{"formula": "organosilicate glass (SiCOH) with CH3/Si = 2/3 (Si27C18O45H54 model)", "case": "reaction Si-CH3 + H2 → Si-H + CH4 of one molecule with one Si-CH3 bond, for one 1.83 Å Si–C bond selected for low transition-state energy, attacked Si coordinated by 3 O and 1 C, leaving C by 3 H and 1 Si, at 110°, 111° and 113° to the breaking bond", "xc": "r²SCAN+rVV10", "remark": "this method missed its lab check on reaction energies; the glass is a bond-switching model", "energy change on reaction (starting from the free gas and the empty glass, by-product lost to the gas phase, negative if energetically favoured) [eV]": -0.05}
{"formula": "the reaction CH3CH(CH2)NC(CH3)NCH(CH3)CH3* + O* → CH3CH(CH)NC(CH3)NCH(CH3)CH3* + OH* on Co(0001)", "xc": "RPBE//rev-vdW-DF2", "remark": "not checked against measurements", "reaction energy with each species adsorbed separately [eV]": 0.06}
{"formula": "H2* dissociation to 2 H* on the Ir(111) surface covered with 1.2 EtCp per nm²", "case": "in-plane cell area 1.61 nm²", "xc": "r²SCAN+rVV10//rev-vdW-DF2", "remark": "not checked against measurements", "reaction energy with each species adsorbed separately [eV]": -0.83}
{"formula": "bare TiN(100) slab", "case": "reaction imidazole → N2C3H3* + H* (by N-H scission, with the H going to the surface's N), A = 1.16 nm² per cell", "xc": "RPBE//r²SCAN+rVV10", "remark": "not checked against measurements", "reaction energy before product desorption, relative to the separated reactants [eV]": 0.51}
{"formula": "CHCOH* → CCOH* + H* on Ru(10-15)", "xc": "rev-vdW-DF2", "remark": "not checked against measurements", "reaction energy with each species adsorbed separately [eV]": -0.48}
{"formula": "amorphous SiCN:H with a hydrogen content of 39 at.% (simulation cell Si36N22C28H54)", "case": "reaction Si-CH3 + NH3 → Si-NH2 + CH4 of one molecule with one Si-CH3 bond, a single typical 1.87 Å bond between the attacked Si (bound to 2 N, 2 C) and the leaving C (bound to 3 H, 1 Si, angles to the bond 110°, 111°, 113°)", "xc": "r²SCAN+rVV10", "remark": "this method missed its lab check on reaction energies; the glass is a bond-switching model", "energy change on reaction (starting from the free gas and the empty glass, by-product lost to the gas phase, negative if energetically favoured) [eV]": -0.76}
{"formula": "CCC* dissociation to C2* + C* over the Si-terminated C54-TiSi2(111) slab", "xc": "rev-vdW-DF2", "remark": "not checked against measurements; the surface itself rearranges", "reaction energy with each species adsorbed separately [eV]": 0.14}
{"formula": "reaction Mo(N(CH3)2)* + H* → Mo* + HN(CH3)2* on Si-terminated Mo5Si3(110)", "xc": "optB88-vdW//rev-vdW-DF2", "remark": "this method puts whole depositions too far uphill", "reaction energy with each species adsorbed separately [eV]": 1.15}
{"formula": "elementary step CH_ads → C_ads + H_ads at the Si-terminated CoSi2(111) surface", "xc": "RPBE//rev-vdW-DF2", "remark": "not checked against measurements; the surface itself rearranges", "reaction energy with each species adsorbed separately [eV]": 0.62}
{"formula": "clean silicon (001) 2×1 surface under an equibiaxial in-plane strain of +3.0%", "case": "reaction Ga (adatom) + Si (top layer) → Ga (top layer) + Si (adatom) (an adatom's exchange into the top layer), A = 2.51 nm² per surface cell", "xc": "RPBE//r²SCAN+rVV10", "remark": "not checked against measurements; a bare dimer is flat rather than buckled in some state; on this stretched face a flat dimer may be lower", "reaction energy (negative = exothermic) [eV]": 0.31}
{"formula": "Cl atom transfer from adsorbed TaCl5 to the Al-terminated Al3Ta(110) surface, leaving TaCl4*", "xc": "RPBE//rev-vdW-DF2", "remark": "this method puts whole depositions too far uphill; the program warned about an electronic state", "reaction energy with each species adsorbed separately [eV]": -0.95}
{"formula": "hydroxylated monoclinic ZrO2(-111), with 4.5 bridging OH per nm²", "case": "reaction HfCp(OMe)3 → Hf(C5H5)(OMe)2* + OMe* (with one of the surface's OH pulled off it and onto the Hf; HfCp(OMe)3 = (cyclopentadienyl)trimethoxohafnium), 1.33 nm² cell", "xc": "HSE06-D3(BJ)//r²SCAN+rVV10", "remark": "not checked against measurements; the product is barely a minimum", "reaction energy before product desorption, relative to the separated reactants [eV]": -2.59}
{"formula": "pristine W(110)", "case": "reaction Mo(CO)6 → Mo(CO)5* + CO* at a full inhibitor layer of aniline (bound by aniline → C6H6N* + ½ H2; 2.0 per nm²), less one molecule per cell,, A = 1.48 nm² per cell", "xc": "optB88-vdW//r²SCAN+rVV10", "remark": "not checked against measurements; other bonds change too", "reaction energy before product desorption, relative to the separated reactants [eV]": -5.33}
{"formula": "NH2/NH-terminated β-Si3N4(0001) (6.0 NH2/nm², 6.0 NH/nm²)", "case": "etch step (*N)2(*NH)Hf(NH2) + HF(g) + H2O(g) → (*N)2(*NH)HfF + H2O(g) + NH3(g) (HF replacing NH2, with H2O as the proton's relay; Hf in place of the reacting Si atom; the site also has a dative bond to *NH), simulation cell of 1.50 nm²", "xc": "r²SCAN+rVV10", "remark": "not checked against measurements", "ΔE_rxn with reactants and products at infinite separation [eV]": -1.38, "adsorbed product complex energy with respect to the isolated reactants [eV]": -2.34, "product desorption energy (total for both gas molecules) [eV]": 0.96}
{"formula": "amorphous SiO2 surface bearing 4.1 OH groups per nm²", "case": "reaction O-H* + Ru(tmm)(CO)3 → O-Ru(CO)3(tmm·H)* (Ru(tmm)(CO)3 = tricarbonyl(trimethylenemethane)ruthenium) at a full inhibitor layer of CF3COOH (bound by CF3COOH + OH* → C2O2F3* + H2O; 3.4 per nm²), A = 1.45 nm² per cell", "xc": "optB88-vdW//r²SCAN+rVV10", "remark": "not checked against measurements; one patch of a glass that a learned potential made; the slab has a lower form", "reaction energy before product desorption, relative to the separated reactants [eV]": 0.72}
{"formula": "pristine Cu(111)", "case": "reaction AlMe3 → AlMe2* + Me* (AlMe3 = trimethylaluminium) at a full inhibitor layer of acetic acid (bound by AcOH → C2H3O2* + ½ H2; 6.7 per nm²), A = 1.48 nm² per cell", "xc": "rev-vdW-DF2//r²SCAN+rVV10", "remark": "not checked against measurements; the inhibitors move aside, over an unknown barrier", "reaction energy before product desorption, relative to the separated reactants [eV]": -1.34}
{"formula": "a-Si2N2O with NH2, OH and NH surface densities of 1.7, 3.4 and 3.4 nm⁻²", "case": "reaction N-H* + PCl3 → N-PCl2* + HCl, A = 1.18 nm² per cell", "xc": "HSE06-D3(BJ)//r²SCAN+rVV10", "remark": "not checked against measurements; its edge-sharing tetrahedra may be unusually reactive; one patch of a glass that a learned potential made; the slab has a lower form", "reaction energy between isolated reactants and isolated products [eV]": -0.34}
{"formula": "MoF5* + SiCl3* → MoF4* + SiCl3F* step on the (110) surface of Mo3Si with Si termination", "xc": "rev-vdW-DF2", "remark": "this method puts whole depositions too far uphill; a bond is so stretched that an adsorbate may be little more than its pieces", "reaction energy with each species adsorbed separately [eV]": 0.15}
{"formula": "Br atom transfer from adsorbed SiBr2CH3 to the Si-terminated TaSi2(10-12) surface, leaving SiBrCH3*", "xc": "rev-vdW-DF2", "remark": "not checked against measurements", "reaction energy with each species adsorbed separately [eV]": -0.35}
{"formula": "H-terminated AlN(000-1)", "case": "reaction H* + H* → H2(g) (recombinative desorption) at two neighbouring top atoms (N-H and N-H), 0.75 ML H coverage, 1.00 nm² surface cell", "xc": "HSE06-D3(BJ)//r²SCAN+rVV10", "remark": "not checked against measurements", "overall reaction energy, products separated [eV]": 5.19}
{"formula": "bare Pt(111) surface", "case": "reaction RuCp2 → Ru(C5H5)* + C5H5* (dissociative adsorption), A = 1.07 nm² per surface cell", "xc": "rev-vdW-DF2//r²SCAN+rVV10", "remark": "not checked against measurements; its electronic state is in doubt", "reaction energy relative to the separated reactants [eV]": -2.13, "energy change from the separated reactants to the product, at the best site located [eV]": -2.24}
{"formula": "Al(CH3)2Cl2* → Al(CH3)2Cl* + Cl* on Al/Co-terminated CoAl(110)", "xc": "r²SCAN+rVV10//rev-vdW-DF2", "remark": "this method puts whole depositions too far uphill; a bond is so stretched that an adsorbate may be little more than its pieces; a pose with a barely broken bond is lower; the slab's lower magnetic state isn't used", "reaction energy with each species adsorbed separately [eV]": 0.18}
{"formula": "amorphous Hf2Si2O5N2 network", "case": "reaction Hf-O + H2O → Hf-OH + H-O of one molecule with one Hf-O bond, at one 1.89 Å bond picked as typical, with the attacked Hf bonded to 3 O and 2 N, and the leaving O to 1 Si and 1 Hf at an angle of 157° to the bond", "xc": "r²SCAN+rVV10", "remark": "this method missed its lab check on reaction energies; a learned potential made the glass; the search is unsure in glasses with a metal; the attacked bond doesn't fully break", "ΔEr with respect to the isolated gas molecule and the empty glass host (exothermic if < 0) [eV]": 0.33}
{"formula": "decomposition of the BO adsorbate to B and O adatoms on mixed Ni/Si-terminated NiSi(111)", "xc": "RPBE//rev-vdW-DF2", "remark": "not checked against measurements", "reaction energy with each species adsorbed separately [eV]": 0.07}
{"formula": "the reaction Al(N(CH3)2)3* + RuCl2(CO)3* → Al(N(CH3)2)3Cl* + RuCl(CO)3* on Al-terminated RuAl(100)", "xc": "optB88-vdW//rev-vdW-DF2", "remark": "this method puts whole depositions too far uphill", "reaction energy with each species adsorbed separately [eV]": -0.79}
{"formula": "reaction Mo(PhEt)* + O* → Mo* + cyclo[C(CH2CH3)(O)CHCHCHCHCH]* on Mo(110)", "case": "PhEt: ethylbenzene", "xc": "r²SCAN+rVV10//rev-vdW-DF2", "remark": "this method puts whole depositions too far uphill", "reaction energy with each species adsorbed separately [eV]": 1.91}
{"formula": "Cu2O(100) with 5.6 bridging OH per 100 Å² (model for the native oxide on copper)", "case": "reaction O-H* + HfCl4 → O-HfCl3* + HCl at a full inhibitor layer of acetic acid (bound by AcOH + OH* → C2H3O2* + H2O; 5.6 per nm²), less one molecule per cell,, A = 1.43 nm² per cell", "xc": "r²SCAN+rVV10", "remark": "not checked against measurements", "reaction energy between isolated reactants and isolated products [eV]": -1.10}
{"formula": "H-terminated Si(100)-(2×1), one H per surface dimer atom", "case": "reaction PH2(tBu) → PH(tBu)* + H* (opening one of the surface's Si-Si bonds; PH2(tBu) = (tert-butyl)phosphine), A = 1.18 nm² per cell", "xc": "r²SCAN+rVV10", "remark": "not checked against measurements", "reaction energy before product desorption, relative to the separated reactants [eV]": -0.50}
{"formula": "the reaction C2H5* + O* → C2H4* + OH* on Rh(111)", "xc": "optB88-vdW//rev-vdW-DF2", "remark": "not checked against measurements", "reaction energy with each species adsorbed separately [eV]": -0.02}
{"formula": "otherwise clean (001) surface of GaAs in the β2(2×4) structure", "case": "reaction C2H5* → H* + C2H4(g) (β-hydride elimination; the group's β H atom goes to a surface As atom that is bonded to its site) at a threefold atom at the trench's edge and the dimer atom that it bears (Ga-C2H5 and bare As), A = 2.55 nm² per surface cell", "xc": "r²SCAN+rVV10", "remark": "not checked against measurements", "overall reaction energy, products separated [eV]": 1.64, "reaction energy to the adsorbed products, before desorption [eV]": 1.07, "energy cost of desorbing the gaseous product from the surface [eV]": 0.57}
{"formula": "*CH3CHCH3 → *CH3CCH3 + *H on t-WSi2(112) (tetragonal phase, Si-terminated)", "xc": "optB88-vdW//rev-vdW-DF2", "remark": "not checked against measurements", "reaction energy with each species adsorbed separately [eV]": 0.57}
{"formula": "the reaction SiN(CH3)2* → N(CH3)2* + Si* on Si-terminated tetragonal MoSi2(112)", "xc": "RPBE//rev-vdW-DF2", "remark": "not checked against measurements", "reaction energy with each species adsorbed separately [eV]": -0.66}